First-principles data

Ta2Nb3N5 [C2], (100) surface, 20.7 Å film by PBE -> vacuum work function 3.18 eV
manganese zinc sulfide (MnZnS<sub>2</sub>), slab model of the (110) surface, ~7 Å slab cut parallel to the {100} planes of the cubic parent structure by HSE06 (remark: doubtful: this k-mesh is coarse for a metal) -> vacuum work function 3.95 eV
orthorhombic vanadium niobium nitride (VNbN<sub>2</sub>) [Cmc2<sub>1</sub>], (110) face, 11.8 Å thick film by PBE -> vacuum work function 2.75 eV
CsLaSi4 [C2221], (110) surface, 6.7 Å film by PBEsol -> vacuum work function 2.32 eV